Computed values

DD-PBE0 on r2SCAN+rVV10 geometries run on perovskite-phase SrTiO₃ with 1 aluminum and 1 niobium co-substituted for titanium in every 4 formula units, lowest arrangement found, stress-free, space group P4/m (remark: not checked against measurements) finished: calculated band gap = 3.10 eV